Computed values

With DFT-PBEsol, we obtain for a nanosheet of WReSe2S2 a DOS within ~0.4 eV of EF of 0.377 states/eV per atom.